Calculated properties

When the Hf-Co-Ni compound Hf3Co8Ni (R3m, No. 160) is calculated with r2SCAN, the electronic density of states N(EF) with SO coupling is 0.82 per eV per atom and the cohesive energy with SOC is 5.19 eV atom⁻¹.
When the Sr-Rh-Au-Sn compound Sr2Rh4AuSn3 (P-4m2, No. 115) is calculated with r2SCAN, the electronic density of states N(EF) with SO coupling is 0.42 per eV per atom.
When the holmium gold antimonide Ho5Au2Sb (I4/mcm, No. 140) is calculated with r2SCAN, the electronic density of states N(EF) with SO coupling is 0.78 per eV per atom.
We ran r2SCAN on the Sc-Ir-Cu compound Sc6IrCu5 (Cmmm, No. 65) and found that its electronic density of states N(EF) with SO coupling is 0.64 per eV per atom and its cohesive energy with SOC is 4.59 eV atom⁻¹.
We ran r2SCAN on the Fe-Ni-Ir compound Fe5NiIr6 (Cmmm, No. 65) and found that its electronic density of states N(EF) with SO coupling is 0.29 per eV per atom and its cohesive energy with SOC is 5.64 eV atom⁻¹.
When the platinum bismuth telluride Pt3Bi2Te2 (C2/m, No. 12) is calculated with r2SCAN, the electronic density of states N(EF) with SO coupling is 0.54 per eV per atom.
We ran r2SCAN+rVV10 on the lanthanum iridium bromide La2IrBr (R-3m, No. 166) and found that its electronic density of states N(EF) with SO coupling is 0.32 per eV per atom.
We ran r2SCAN+rVV10 on Y8Ge3Te4Se (R-3m) and found that its electronic density of states N(EF) with SO coupling is 0.26 per eV per atom.
We ran r2SCAN on the Zr-Au compound ZrAu5 (C2/m, No. 12) and found that its electronic density of states N(EF) with SO coupling is 0.44 per eV per atom.
We ran r2SCAN on the La-Au-In-Ga compound La2Au3InGa4 (P-4m2, No. 115) and found that its electronic density of states N(EF) with SO coupling is 0.36 per eV per atom.
When Ba6Au5Bi (Immm) is calculated with r2SCAN, the electronic density of states N(EF) with SO coupling is 0.71 per eV per atom.
We ran r2SCAN on the titanium tin sulfide Ti5Sn3S (P63/mcm, No. 193) and found that its electronic density of states N(EF) with SO coupling is 0.61 per eV per atom.